Computed values

| compound | space group | system | experiment | method | remark | result |
|---|---|---|---|---|---|---|
| ZnO | P42/mnm | - | ZnO (hexagonal, P63mc): bulk modulus 143 GPa (293 K, polycrystal average from single-crystal data) | rigid-ion Morse (force field) | - | bulk modulus B 138 GPa |
| ordered Al0.5In0.5Sb | P-4m2, #115 | +1.5% uniaxial strain along [001] | - | DFT (PBEsol) | - | calculated direct band gap 0.560 eV |
| TiSi | Cmmm | +3% biaxial strain in the (001) plane | - | DFT (PBEsol) | - | average DOS within approximately ±0.2 eV of the Fermi level 0.597 states/eV per atom; strain-induced change in total energy 16.40 meV/atom; average in-plane normal stress (+ tensile, − compressive) 5.578 GPa |
| LiFeN | P63mc, #186 | +0.75% uniaxial strain along [0001] | - | MACE-MPA-0 (machine-learned potential) | doubtful: it relaxed to a cell whose proportions differ from the given one's by over 8% | lowest optical phonon frequency at Γ (imaginary shown as negative) 20.31 1/cm |
| NaLaHfZrO6 | F-43m | - | - | DFT (r2SCAN) | - | crystal density 6.366 g/cm^3; mean nearest-neighbour distance 2.212 Å; lattice parameter a 8.196 Å; average Zr-site bond length (6 nearest neighbors) 2.060 Å |
| Ba3Ti2SnO9 | Cmmm | at 10 GPa | - | MS2 | - | effective mass of electrons 1.89 m0 |
| TaN | I41md, #109 | +1% biaxial strain in the (001) plane | - | AM05 | - | calculated direct band gap 0.725 eV |
| Sc2BiAlO6 | R3, #146 | -1% uniaxial strain along [0001] | - | SevenNet-0 (machine-learned potential) | - | strain-induced change in total energy 0.564 meV/atom; σ_uniaxial (tensile > 0) -1.495 GPa |
| CoAg3Cu2 | P4mm, #99 | at 1.5 GPa | - | DFT (PBE) | - | magnetic moment per atom 0.3 Bohr magnetons per atom |
| CoCuAl | I4mm, #107 | - | - | PET-OMat-S (machine-learned potential) | - | bulk modulus B 152 GPa |
| Ga3PSb2 | Imm2 | -3.6% biaxial strain in the (010) plane, other dimensions held | - | DFT (r2SCAN) | - | mean nearest-neighbour distance 2.406 Å; shortest bond length from Ga to its first coordination sphere 2.320 Å; longest Ga–neighbour distance in the first coordination sphere 2.605 Å |
| Pt3PdGeSi3 | Pm, #6 | +3% biaxial strain in the (010) plane, other dimensions held | - | DFT (PBE) | - | mean nearest-neighbour distance 2.472 Å; shortest bond length from Ge to its first coordination sphere 2.554 Å; longest Ge–neighbour distance in the first coordination sphere 3.032 Å |
| Cd2ZnS2Se | P3m1, #156 | +2.25% shear strain between [0001] and [1-100] | - | Stillinger-Weber (force field) | - | strain-induced change in total energy 1.334 meV/atom; shear component of the stress tensor 0.791 GPa |
| CoNiSi4 | P4/mmm, #123 | +2% biaxial strain in the (001) plane | - | DFT (PBEsol) | - | average DOS within approximately ±0.2 eV of the Fermi level 0.188 states/eV per atom; strain-induced change in total energy 7.367 meV/atom; average in-plane normal stress (+ tensile, − compressive) 4.347 GPa |
| NaNF6 | Fm-3m | - | - | DFT (PBEsol) | - | effective mass of electrons 1.39 m0 |
| Cd6S5Se | Cm, #8 | - | - | RPBE | - | atomic volume 28 Å³/atom |